DFT results

With AM05+SOC, we obtain for Rb2CaMgAs2 in P-4m2 an energy of formation of -0.71 eV/atom.

With HSE06, we obtain for Mg2HgI6 in C2/m a mean electron mass of 1.01 m_e.

With GGA-PBEsol, we obtain for Zn4HfZr in #216 (remark: without LO-TO splitting) a top optical phonon of 282 cm-1.

With r²SCAN, we obtain for Ag2KCsO4 in #5 (-3% biaxial strain parallel to (001), zero out-of-plane strain) a lowest optical phonon at the zone centre (negative if imaginary) of 56.52 cm⁻¹, a mean electronic relative permittivity of 3.847 and a long-wavelength refractive index (mean over directions) of 1.961.

Calculations on Co2NiGeSi2 in #99 with GGA-PBEsol (remark: without LO-TO splitting) yield a top optical phonon of 371 cm-1.

Calculations on Sr2SiO4 in P21/m with revPBE0 yield a lowest optical phonon at the zone centre (negative if imaginary) of -39.87 cm⁻¹.

Calculations on W2CrSe4Te2 in P3m1 (-3.6% uniaxial strain along [0001]) with rVV10 (remark: not the ground state; doubtful) yield an energy relative to the unstrained cell of 5.703 meV/atom and a uniaxial stress, positive in tension of -2.419 GPa.

Calculations on CuPd4 in #69 with HSE06 yield a density of states within about 0.4 eV of the Fermi level of 0.807 states/eV per atom.